At the r2SCAN+rVV10 level, Ag2CuSbSe4 (space group I-4, tetragonal) shows a volume of 25.4 Å³ per atom.
At the DFT (r2SCAN) level, Ni3Zn (space group I4/mmm) shows a volume of 11.1 Å³ per atom.
At the DFT (r2SCAN) level, BiTa63N64 (space group Fm-3m) shows a formation energy per atom of -0.94 eV/atom.
At the r2SCAN+rVV10 level, HfSnS3 (space group Pnma, orthorhombic) shows a total magnetic moment per atom of 0.00 Bohr magnetons per atom.
According to r2SCAN+rVV10, anti-Th3P4-type La4Sb3 has a crystal density of 6.75 g/cm^3, an energy relative to the most stable decomposition products of -2 meV/atom, an atomisation energy per atom of 4.95 eV/atom and a DOS at E_F of 1.14 per eV per atom.
According to r2SCAN+rVV10, the (010) facet of CuHgInTe3 (space group Cm, monoclinic) has an E_vac − E_VBM of 4.87 eV.
At the DFT (r2SCAN) level, Bi2InSe4 (space group R-3m, rhombohedral) (element: Bi) shows an average screening-induced shift of the bismuth 4f7/2 level of -0.09 eV.
At the DFT (r2SCAN) level, a neutral N-site vacancy in ZrNb3N4 (space group P-6m2, hexagonal) shows a total magnetic moment change ΔM upon vacancy formation of 0.00 μB.
At the DFT (r2SCAN) level, the (101) facet of C2O2N2Br2 (space group P21/c, monoclinic) (remark: on (101), nearest to C and O) shows a H2 dissociation barrier starting from the gas-phase molecule at the r2SCAN level of 1.064 eV and a r²SCAN transition state energy for dissociative chemisorption of H2 of 1.06 eV.
At the r2SCAN+rVV10 level, Ba2Zr6BCl17 (space group I4/m, tetragonal) shows a formation energy per atom of -2.32 eV/atom.
At the DFT (r2SCAN) level, TbTiP (space group P4/nmm, tetragonal) shows a particle elongation (Gibbs–Wulff construction) of 1, a flatness of the Wulff polyhedron of 1.49, a percentage of total facet area from the dominant form in the equilibrium morphology of 31 %, a weighted surface energy γ̄ (Wulff shape) of 1.37 J m-2, a 5 nm particle formation energy of -1.023 eV/atom and a sphericity (Wulff construction) of 0.92.
At the r2SCAN+rVV10 level, BaLa5Te8 (space group I-4) (temperature: 300) (remark: without scattering by electrons; metallic, and in good metals electrons carry most of the heat; the lattice part leaves out scattering by electrons, so may be too high) shows a κ_L along the highest-κ direction at 300 K (r2SCAN, BTE) of 1.02 W/(m K), a κ_L (avg., isotopically pure, 300 K, r2SCAN-BTE) of 1.00 W/(m K), a lattice thermal conductivity κ_a at 300 K from r2SCAN BTE calculations of 0.98 W/(m K), a r2SCAN lattice thermal conductivity κ_L in the b direction at 300 K from the phonon Boltzmann equation of 0.98 W/(m K) and a lattice thermal conductivity along [001] at 300 K obtained by solving the BTE with r2SCAN force constants of 1.02 W/(m K).
According to r2SCAN+rVV10, Ti5As3 (space group Pnma) has a crystal density of 6.08 g/cm^3, an energy relative to the most stable decomposition products of 23 meV/atom, an atomisation energy per atom of 5.23 eV/atom and a DOS at E_F of 0.71 per eV per atom.
According to DFT (r2SCAN), the (120) surface of Ti2FeRu2Rh3B2 (space group Pbam) has a γ_surf of 2.67 J m-2.
At the DFT (r2SCAN) level, TiAuAl2 (space group P4/mmm, tetragonal) shows a volume of 16.1 Å³ per atom.
According to r2SCAN+rVV10, NaBa3N (space group P63/mmc) (remark: the magnetic order is undecided) has a total magnetic moment per atom of 0.09 Bohr magnetons per atom.
At the RPBE level, the (0001) facet of La10Sb3Te3 (space group P-62m, hexagonal) shows a RPBE ΔE_ads(*H) of -1.22 eV, a RPBE ΔE_ads(*Cl) of -3.15 eV and a RPBE adsorption energy difference E_ads(H) − E_ads(Cl) of 1.93 eV.
At the DFT (r2SCAN) level, a neutral O-site vacancy in 2H delafossite silver indium oxide (O-rich regime) shows an energy of formation of 3.49 eV.
According to r2SCAN+rVV10, the (012) facet of barytocalcite barium calcium carbonate has a γ_surf of 0.53 J m-2.
According to DFT (r2SCAN), the (20-1) facet of Tl2PbZrS4 (space group C2/c, monoclinic) has a γ_surf of 0.28 J m-2.
According to DFT (r2SCAN), Ca3Pt2Ga (space group Fd-3m, cubic) has a formation energy per atom of -0.74 eV/atom.
At the DFT (r2SCAN) level, the (0001) facet of 1T-palladium ditelluride (remark: on (0001), next to Te) shows a H2S dissociation barrier starting from the gas-phase molecule at the r2SCAN level of 0.90 eV, a r2SCAN H2S* dissociation barrier of 0.98 eV, a r²SCAN transition state energy for dissociative chemisorption of H2S of 0.904 eV and a H2S dissociated-state energy with the fragments next to each other (r2SCAN meta-GGA) of 0.76 eV.
According to a fit to the RPA's screening (on r2SCAN's bands), AgZnGaSe3 (space group Cm, monoclinic) has a range-separation parameter of 1.22 Å⁻¹.
At the DFT (r2SCAN) level, the (01-12) facet of LiLa12Ag3Ge4S28 (space group P3, trigonal) (remark: may be polar) shows a γ_surf of 0.73 J m-2.
At the a search for surface states (r2SCAN+rVV10) level, Cd2SeS (space group P3m1, trigonal) (face: (1 1 0)) shows a theoretical combined extension of occupied and unoccupied surface states into the gap of 0.00 eV, a theoretical intrusion of filled surface bands into the bulk gap of 0.00 eV and a theoretical in-gap extent of unoccupied surface states below the bulk CBM of 0.00 eV.
At the the study of a defect (r2SCAN, against HSE06's band edges) level, interstitial Co in hexagonal La2O3 (space group P-3m1) shows a ΔE_f of the defect at midgap under optimal growth conditions for its formation of 2.53 eV and a formation energy of the interstitial with the Fermi level at midgap, referenced to the pure element of 2.53 eV.
According to r2SCAN+U, WMo7(P2O7)8 (space group P-1, triclinic) (remark: the magnetic order is undecided) has a total magnetic moment per atom of 0.10 Bohr magnetons per atom.
At the DFT (r2SCAN) level, the (20-1) surface of Sr3Ni2Ga3 (space group C2/m) (no spin) shows a γ_surf of 0.73 J m-2.
At the DFT (r2SCAN) level, W15FeB16 (space group C2, monoclinic) shows a bulk modulus K of 350 GPa.
At the r2SCAN+rVV10 level, SrZrGeO5 (space group C2/c, monoclinic) shows a crystal density of 4.93 g/cm^3, an energy relative to the most stable decomposition products of -2 meV/atom and an atomisation energy per atom of 6.31 eV/atom.
According to r2SCAN+rVV10, Re2Rh (space group Cmcm, orthorhombic) has a formation energy per atom of -0.13 eV/atom.
According to DFT (r2SCAN), SrIn2P2 (space group P63/mmc, hexagonal) has a theoretical E_gap of 0.73 eV.